1. Ho on CdSe(10-10): r2SCAN meta-GGA interface energy -3.15 J/m²
2. bilayer with HfS<sub>2</sub> on top of Mo<sub>x</sub>W<sub>1−x</sub>Se<sub>2</sub> (x = 0.25): HSE06 with r²SCAN's spin-orbit shift calculated lower sheet's gap 1.74 eV, calculated upper sheet's gap 2.01 eV
3. rutile-type RuO<sub>2</sub> (100) grown on rhombohedral LaAlO<sub>3</sub> (10-14): r²SCAN+rVV10 shortest distance across 1.92 Å, interface dipole 0.736 eV
4. Nb (110)/TaN-terminated Ta<sub>2</sub>N (11−21): r²SCAN+rVV10 work of separation 4.21 J/m², work of adhesion (at most twice the metal's surface energy) 4.21 J/m², contact angle 45.6 degrees, spacing 2.19 Å
5. trigonal MgO<sub>2</sub>H<sub>2</sub> (0001) grown on hexagonal CuAlO<sub>2</sub> (10-10): r²SCAN+rVV10 work of separation 0.305 J/m², shortest distance across 1.98 Å, interface dipole -0.262 eV
6. Fm-3m TaC(100) on P42/mnm MoO2(001): r²SCAN+rVV10 work of separation 1.75 J/m², shortest distance across 2.01 Å, contact potential -0.885 eV
7. cubic ZnAl<sub>2</sub>O<sub>4</sub> (110) grown on cubic CdTe (110): r²SCAN+rVV10 work of separation 0.515 J/m², shortest distance across 2.14 Å, interface dipole 0.650 eV
8. tetragonal K2PtCl4(100) with a trigonal MgI2(0001) overlayer: r²SCAN+rVV10 with HSE06 band edges valence offset (film less substrate) -1.29 eV, conduction offset (film less substrate) -0.219 eV
9. cubic ZnSe (111)A grown on rhombohedral Bi<sub>2</sub>Se<sub>3</sub> (0001): r²SCAN+rVV10 work of separation 0.382 J/m², shortest distance across 2.79 Å, interface dipole 0.370 eV
10. 3C-Ag (110) grown on chalcopyrite CuAlTe<sub>2</sub> (110): r²SCAN+rVV10 (remark: this method failed a lab check: work of separation) work of separation 1.00 J/m²
11. tetragonal Na<sub>7</sub>CuTa<sub>4</sub>Sb<sub>4</sub>O<sub>24</sub>(102) surface (space group P-4, tetragonal): r2SCAN meta-GGA (remark: may be polar) surface energy 1.31 J/m2
12. hexagonal WN (10-10) grown on face-centered cubic Al (100), fit 4: r²SCAN+rVV10 work of separation 1.96 J/m², shortest distance across 2.07 Å, contact potential 0.633 eV
13. bcc Cr (100) grown on monoclinic Al<sub>2</sub>O<sub>3</sub> (100): r²SCAN+rVV10 (remark: this method failed a lab check: work of separation) work of separation 1.78 J/m²
14. tetragonal Hf<sub>3</sub>Zr<sub>3</sub>TaOs<sub>2</sub> (space group I4mm, tetragonal): r2SCAN meta-GGA net moment 0.00 μB/atom
15. cubic CeO<sub>2</sub> (111) grown on α-CaF<sub>2</sub> (111): r²SCAN+rVV10 work of separation 1.43 J/m², shortest distance across 2.41 Å, interface dipole 0.0622 eV
16. B2 NdCd (110) grown on rhombohedral Sb<sub>2</sub>Te<sub>3</sub> (0001): r²SCAN+rVV10 shortest distance across 2.72 Å, interface dipole -0.783 eV
17. bilayer with In2Se3-up on top of GaS: HSE06 with r²SCAN's spin-orbit shift calculated lower sheet's gap 3.30 eV, calculated upper sheet's gap 1.50 eV
18. cubic LaPt<sub>2</sub> (100) on cubic BaO (100): r²SCAN+rVV10 with HSE06 band edges (remark: this method failed a lab check: a barrier's change between two metals on one substrate) electron barrier 0.124 eV, hole barrier 3.10 eV
19. rutile-type IrO<sub>2</sub> (110) grown on body-centered tetragonal Pa (101): r²SCAN+rVV10 work of separation 6.58 J/m², shortest distance across 2.23 Å, contact potential 2.46 eV
20. Pm-3m MgAg(100) on I41/amd ZrSiO4(110): r²SCAN+rVV10 with HSE06 band edges (remark: this method failed a lab check: a barrier's change between two metals on one substrate) electron barrier 1.15 eV, hole barrier 5.34 eV
21. bilayer with HfS<sub>2</sub> on top of ZrSe<sub>2</sub>: r²SCAN+rVV10 with HSE06 band edges electron barrier from the lower sheet into the upper 0.0590 eV
22. orthorhombic Y<sub>2</sub>IrTaO<sub>7</sub> (space group Imma, orthorhombic): r2SCAN meta-GGA bulk modulus 200 GPa
23. R-3c Fe2O3(10-11) on P42/mnm SnO2(100): r²SCAN+rVV10 with HSE06 band edges valence offset (film less substrate) 1.57 eV, conduction offset (film less substrate) 2.16 eV
24. La<sub>0.7</sub>Al<sub>0.3</sub>O<sub>1.5</sub>–4H-SiC interface: r²SCAN with hybrid band edges (remark: a learned potential made the glass) hole barrier 1.96 eV